DFT results

| Formula | Symmetry | Method | Result |
|---|---|---|---|
| TiCu₂Sb | P4/mmm | DFT-PBEsol | near-Fermi-level density of states (DOS, window half-width ≈ 0.2 eV) 0.442 states/eV per atom; Fermi-surface average of v_F 4.628 10⁵ m/s; Hill shear modulus 64.90 GPa; Young's modulus E in the Hill approximation 167.7 GPa; stiffness matrix element C11 215.9 GPa; stiffness matrix element C12 113.1 GPa |
| SrHfPt2 | P4/mmm | SevenNet-l3i5 (machine-learned potential) | bulk modulus B_0 104 GPa |